a bilayer of H-MoSTe (S-Mo-Te from the bottom) on H-MoSTe (Te-Mo-S from the bottom) sliding from AbA BcB to AbA CaC stacking, sites lettered from the bottom, anions in capitals by DFT-LDA (remark: not checked against measurements; rough, as the gap is nearly or fully closed) => energy of a shear domain wall (Frenkel-Kontorova model) 1.079 eV/nm, energy of a tensile domain wall (Frenkel-Kontorova model) 1.713 eV/nm, width of a tensile domain wall (Frenkel-Kontorova model) 5.32 nm
amorphous GaZnO_x (Ga/Zn = 1/1), metal with a share of the trapped electrons at interstitial H (charge -1; with two electrons trapped on metals) by HSE06 ΔSCF on r²SCAN geometries (remark: not checked against measurements; a learned potential made the glass; without the cell's charged background, about 0.2 eV higher per unit of positive charge; some sites may ionize in a larger cell; most sites include a lasting rearrangement of the glass) => core-level Ga 2p binding-energy shift (relative to its element's mean in the defect-free film, mean over 38 sites where that is Ga) -0.58 eV, core-level Ga 2p binding-energy shift (relative to its element's mean in the defect-free film, lowest of 38 sites where that is Ga) -1.17 eV, core-level Ga 2p binding-energy shift (relative to its element's mean in the defect-free film, highest of 38 sites where that is Ga) 0.05 eV, core-level Zn 2p binding-energy shift (relative to its element's mean in the defect-free film, mean over 27 sites where that is Zn) -0.16 eV, core-level Zn 2p binding-energy shift (relative to its element's mean in the defect-free film, lowest of 27 sites where that is Zn) -0.79 eV, core-level Zn 2p binding-energy shift (relative to its element's mean in the defect-free film, highest of 27 sites where that is Zn) 0.65 eV
Ni2Al3 in P-3m1, No. 164, Br bound to the Ni vacancy, relative to the defect-free crystal, Br adjacent to 7 Al, HBr as Br source and H2 as by-product, pure Ni as reservoir for the removed Ni by DFT (r2SCAN) (remark: not checked against measurements) => solution energy (without zero-point energy) 4.55 eV, solution energy (with zero-point energy) 4.55 eV
In2O3 in the amorphous state, O atom (bonded to 4 In; 3.70 Å from the defect) at an O vacancy holding one H (charge +1; as H on metal; the missing O was bonded to 3 In; nearest metals In at 2.1 Å, In at 2.2 Å, In at 2.3 Å, In at 3.1 Å and In at 3.2 Å) by DFT (r2SCAN) (remark: not checked against measurements; a learned potential made the glass; without the cell's charged background, about 0.2 eV higher per unit of positive charge; with the core hole its sign may differ) => initial-state O 1s binding-energy shift (relative to its element's mean in the defect-free film) 0.25 eV, initial-state O 1s binding-energy shift (relative to the same atom without the defect) 0.07 eV
diamond-cubic Ge in Fd-3m, S on Ge's site next to a vacancy of Ge, net spin 0 μB at charge 0 and 1 μB at charge -1 by HISS (remark: the spin is unsure; this method missed its lab check) => transition level above valence band (0/-1) 0.41 eV, transition level below conduction band (0/-1) 0.66 eV
reaction Si3H8* → SiH3SiHSiH3* + H* on Si-terminated tetragonal MoSi2(112) precovered with 3.6 (Cp) per nm², slab area 1.65 × 10⁻¹⁴ cm² per cell by optB88-vdW//rev-vdW-DF2 (remark: the same calculation in rev-vdW-DF2 missed its lab check on clean surfaces' barriers; the barrier may be too high, as the path starts above the reactants' lowest state; the layer rearranges into a higher form than its reference, and a lower one may exist; the search may have missed a lower arrangement of the layer) => activation barrier from the adsorbed reactant 1.40 eV, energy of the transition state relative to the gas-phase reactant 0.83 eV
gaseous c-C4H2F6, name: 1,1,2,2,3,3-hexafluorocyclobutane by binary-encounter-Bethe (BEB) theory on G0W0 levels//ωB97X-D3(BJ) (remark: not checked against measurements) => electron energy at the peak of the ionization cross section 111 eV
clean Ta(110), ordered monolayer of the phosphonic acid C6H2F5O3P (R-PO(OH)2 → RPO3H* + ½ H2, R = pentafluorophenyl), areal density 4.35 nm⁻², 2-molecule supercell by BEEF-vdW on rev-vdW-DF2 geometries (remark: this kind of calculation missed its lab check; such changes were mostly too negative) => change in work function on coating -1.01 eV
reaction AlH(CH3)2* → AlH(CH3)* + CH3* on Al/Ni-terminated NiAl(110) precovered with 3.0 (EtCp) per nm², slab area 1.64 × 10⁻¹⁴ cm² per cell by rev-vdW-DF2 (remark: this method missed its lab check on clean surfaces' barriers; the saddle has no imaginary mode on a rigid slab; the clean surface's cell may differ in width) => energy of the transition state less that on the clean surface, both relative to the gas 0.66 eV
Q³ α-cristobalite SiO2(101) surface (4.9 SiOH nm⁻²), band of the bend of OH bonded to Hf and Si (mixed with the Si-O stretch of OH bonded to Si; bend of OH bonded to Si; 2 modes per cell) at the reacting site before the step Hf-O-H* + Hf(NMe2)4 → Hf-O-Hf(NMe2)3* + HNMe2 (earlier: HfCl4 binds at O-H and loses Cl as HCl, then H2O replaces the grafted group's Cl with OH, releasing HCl (three times)), computational cell 1.6 nm² in area by rev-vdW-DF2 (remark: such values missed their lab check in r2SCAN+rVV10) => harmonic wavenumber (intensity-weighted mean) 981 cm-1
pseudomorphic Si0.5Ge0.5/Si(001), Si atom (bonded to 2 Si at 2.35 to 2.61 Å and 2 Ge at 2.40 to 2.48 Å; 2.0 Å from the defect's centre; 4.6 Å into the Si0.5Ge0.5 from the interface) at a Si vacancy (charge -2; 3.5 Å into the Si0.5Ge0.5 from the interface) in a stack by hybrid DFT (HSE06) (remark: one small model of the interface) => intrinsic-atomic-orbital (IAO) charge of Si (ground state) -0.01 e
Cl-terminated Si(100)-(2×1), one Cl per dimer atom, etch step (*Si)2(*SiCl)SiCl + Cl(g) → (*Si)2SiCl2 + *SiCl• (Cl• breaking the Si-Si dimer bond; biaxially strained by -2%), periodic surface cell, 1.14 nm² in area by HSE06-D3(BJ)//r²SCAN+rVV10 with a ωB97M-V cluster correction (remark: not checked against measurements; without the halogen atom's spin-orbit coupling) => adsorption energy before reaction (negative if bound) -0.14 eV, reaction energy (from the separated reactants to the product) -1.34 eV
TaN in P-6m2, dissolved Be, rich limits set by the pure elements or spontaneous vacancies, ignoring other compounds by DFT (r2SCAN) (remark: this method missed its lab check; may not be converged with the cell's size; this route is in doubt) => equilibrium activation energy of diffusion by N vacancies, from its most stable site (Ta-rich) 6.25 eV, equilibrium activation energy of diffusion by N vacancies, from its most stable site (N-rich) 13.78 eV
asymmetric coincidence boundary in fcc Ir (Σ27, 35.4°, (1 -4 1)∥(-11 -4 5)) with an C interstitial, site 76 of 148, sorted from most to least stable with an ML potential, 1.06 solute atoms nm⁻² by RPBE (remark: not checked against measurements; the solute changed the boundary's structure) => segregation energy from its most stable site in bulk Ir (negative if bound) -0.56 eV
SiC in P6_3mc, No. 186, interstitial He at the (3,1) single Shockley stacking fault on the (0001) plane, polytype 4H, Zhdanov numbers along the outward normal of the Si face, net charge 0 by r²SCAN (VASP) => Bader charge of He (on the lowest site near the fault's middle) -0.1 e, shortest He-Si distance (on the lowest site near the fault's middle) 2.010 Å
CF2 on clean tetragonal SrTiO3(001) with an outermost TiO2 layer, molecularly adsorbed at 0.83 per nm² by rev-vdW-DF2//r²SCAN+rVV10 (remark: not checked against measurements; the real surface's reconstruction is left out; at best metastable, as a reacted form is lower in r2SCAN+rVV10) => adsorption energy (negative if bound) -1.99 eV
SnO2 in the amorphous state, reaction Sn-O + H2O → Sn-OH + H-O of one molecule with one Sn-O bond, for one 1.97 Å Sn–O bond selected for low product energy, attacked Sn coordinated by 5 O, leaving O by 2 Sn, Sn–O–Sn angle 142° by r²SCAN+rVV10 (remark: a learned potential made the glass; other bonds change too; the attacked bond doesn't fully break) => zero-point correction to the transition-state energy (relative to the free gas and the empty glass) 0.02 eV, zero-point correction to the reaction energy (from the free gas and the empty glass) 0.13 eV
SiC (polytype 4H, P63mc) with 7.6×10²⁰ cm⁻³ of Bi impurities at 1.56% occupancy of the C sublattice, uncharged dopants in a regular array, each on a hexagonal site next to 4 silicon atoms, r2SCAN lattice as before doping, 3m symmetry at the dopant, SOC ignored by DFT (r2SCAN) (remark: the same calculation in HSE06 missed its lab check; another form is close in energy, and other methods may prefer it) => optical effective mass of the electrons 0.444 m_e, unscreened plasma energy 1.53 eV
OH(ad) on a Mo(110) slab preloaded with 2.3 acac ligands per nm², 1.75 nm² cell, acac: acetylacetonate by r²SCAN+rVV10//rev-vdW-DF2 (remark: the same calculation in rev-vdW-DF2 missed its lab check on clean surfaces; the layer rearranges into a lower form than its reference) => formation energy (against H2O(g) and H2(g)) -1.36 eV
amorphous In-Ga-Zn oxide (In:Ga:Zn = 4:2:3), Zn atom (bonded to 4 O; to 5 O without the defect; 2.27 Å from the defect) at an O vacancy holding one H (charge -1; as H on metal; the missing O was bonded to 2 In and 2 Zn; nearest metals In at 1.7 Å, In at 2.1 Å, Zn at 2.3 Å, Zn at 2.3 Å and In at 3.2 Å) by LAK on r²SCAN geometries (remark: such values missed their lab check; a learned potential made the glass; metals trap two of the electrons, and in HSE06 such forms are almost never as stable as charge +1) => quadrupole coupling C_Q of ⁶⁷Zn 19.0 MHz
rutile TiO2, vacancy–Mg defect pair (V_O–Mg_Ti), net charge 0 e by DFT (r2SCAN) (remark: such values missed their lab check) => initial-state O 1s binding-energy shift from the perfect crystal (mean over 2 atoms 3.6 Å from the defect's centre) 0.05 eV, initial-state O 1s binding-energy shift from the perfect crystal (one atom 3.8 Å from the defect's centre) 0.03 eV, initial-state O 1s binding-energy shift from the perfect crystal (one atom 4.3 Å from the defect's centre) 0.47 eV, initial-state O 1s binding-energy shift from the perfect crystal (one atom 4.8 Å from the defect's centre) 0.42 eV
third transition state in the aqueous cleavage of the Si-O bond of SiF3-OGa(OH)2(H2O) (a cluster model of a silicate of Ga) by water (helped by H3PO4), 3 further explicit waters, etchant at 1 mol/L, associative path; at this point: Si-O breaks and H transfer by ωB97M-V/SMD//B3LYP-D4 (remark: the vibrations don't confirm a saddle) => Si-O Wiberg bond order (bond to the leaving group) 0.20, intrinsic atomic orbital charge on the central Si 2.05 e, intrinsic atomic orbital charge on the leaving O -0.81 e
Al in Fm-3m, kink in the B step (close-packed, with a triangular microfacet) on the (111) surface, unreconstructed, from the vicinal (13 15 7) surface with kinks 9.9 Å apart and terraces 8.2 Å wide by r²SCAN+rVV10 on rescaled PBEsol geometries (remark: this method missed its lab check; not converged with the slab's thickness or the k-mesh) => kink formation energy 89 meV, mean distance between thermal kinks (estimated at 25 °C for independent kinks) 4.9 nm, mean distance between thermal kinks (estimated at 200 °C for independent kinks) 1.6 nm, mean distance between thermal kinks (estimated at 400 °C for independent kinks) 0.95 nm
bare Ni(111), ordered monolayer of the phosphonic acid C8H19O3P (R-PO(OH)2 → RPO3H* + ½ H2, R = octyl), 3.21 molecules per nm², 1 per cell by rev-vdW-DF2 (remark: this kind of calculation missed its lab check; such changes were mostly too negative) => change in work function on coating -1.29 eV
reaction Sc(N(CH3)2)3* → Sc(N(CH3)2)2* + N(CH3)2* on Al/Sc-terminated Al3Sc(111) precovered with 10.3 Sc per nm², slab area 2.03 × 10⁻¹⁴ cm² per cell by harmonic transition-state theory on RPBE//rev-vdW-DF2 (remark: may be too fast, as any rise to the separated fragments isn't counted) => log10 of the forward rate constant in s⁻¹ (200 °C) 5.6, log10 of the forward rate constant in s⁻¹ (300 °C) 6.8, log10 of the forward rate constant in s⁻¹ (400 °C) 7.6, log10 of the reaction probability per collision from the gas (300 °C) 0.0
O vacancy with added F near the amorphous ZrO2/amorphous Al2O3 interface, 0.1 Å deep in a-Al2O3, measured from interface 1 by hybrid DFT (HSE06) (remark: one site in one model; the glass itself may hold the carrier; the defect moves or rebonds away from this site; includes a wider rearrangement of the stack; involves a charge at which the stack's own anions bond to each other; this method missed its lab check) => transition level above valence band of amorphous ZrO2 (+3/+1) 0.62 eV
EtOH adsorbed on bare α-Al2O3(1-102), coverage 0.82 per nm², intact by r²SCAN+rVV10 => adsorption energy (negative if bound) -1.94 eV
amorphous InGaO_x (In/Ga = 1/5), O atom (bonded to 1 In and 2 Ga; 2.87 Å from the defect) at an O vacancy (charge 0; the missing O was bonded to 3 Ga; nearest metals Ga at 1.5 Å, Ga at 1.6 Å, Ga at 2.3 Å, In at 3.5 Å and Ga at 3.7 Å) by LAK on r²SCAN geometries (remark: such values missed their lab check; a learned potential made the glass) => quadrupole coupling C_Q of ¹⁷O 5.11 MHz
amorphous oxide with a metal composition of In:Ga:Zn = 1:4:1, O atom (neighbours Ga at 1.92 Å (which has 4 O), Zn at 1.95 Å (4 O), Ga at 2.00 Å (5 O), Ga at 2.01 Å (4 O); 2.87 Å from the defect) at an O vacancy (charge 0; the missing O was bonded to 2 Ga; nearest metals Ga at 1.7 Å, Ga at 1.7 Å, Zn at 2.7 Å, Ga at 2.9 Å and Zn at 3.1 Å) by r²SCAN ΔSCF (remark: not checked against measurements; a learned potential made the glass) => core-level O 1s binding-energy shift (relative to its element's mean in the defect-free film) 0.59 eV
gaseous Ni(SiHCl2)(acac), acac: acetylacetonate by ωB97M-V//ωB97X-D3(BJ) (remark: a ground state's spin is unsure) => ground-state spin multiplicity 1
amorphous In-Ga-Zn oxide (In:Ga:Zn = 3:1:1), O atom (bonded to 3 In; 2.48 Å from the defect) at an O vacancy (charge +2; the missing O was bonded to 3 In and 1 Zn; nearest metals In at 2.5 Å, In at 2.6 Å, Zn at 2.7 Å, In at 2.9 Å and In at 3.4 Å) by DFT (r2SCAN) (remark: not checked against measurements; a learned potential made the glass; without the cell's charged background, about 0.2 eV higher per unit of positive charge; with the core hole its sign may differ) => initial-state O 1s binding-energy shift (relative to its element's mean in the defect-free film) 0.18 eV, initial-state O 1s binding-energy shift (relative to the same atom without the defect) 0.31 eV
the gas-phase reaction CH3C(O)OH + SiCl(OSiH3)3 → HCl + Si(OSiH3)3(OC(O)(CH3)), second reactant: a molecular model of a chloride; surface modeled: silica by transition-state theory with Eckart tunneling on r²SCAN-D4//ωB97X-D3(BJ) (remark: not checked against measurements) => log10 of the rate constant in cm³ molecule⁻¹ s⁻¹ (100 °C, high-pressure limit) -25.3, log10 of the rate constant in cm³ molecule⁻¹ s⁻¹ (200 °C, high-pressure limit) -23.4, log10 of the rate constant in cm³ molecule⁻¹ s⁻¹ (300 °C, high-pressure limit) -22.1, log10 of the rate constant in cm³ molecule⁻¹ s⁻¹ (400 °C, high-pressure limit) -21.1